DFT results

r2SCAN+rVV10 run on V-doped polar orthorhombic (Pca2_1) HfO2 with V on 12.5% of the cation sites and compensating vacancies on 3.12% of the cation sites, stress-free, one quasi-random Hf27V4O64 cell finished: ECN(V) = 4.2, d_mean(V), bond length = 1.794 Å, ECN(Hf) = 6.4, d_mean(Hf), bond length = 2.114 Å, ECN(O) = 2.9, d_mean(O), bond length = 2.050 Å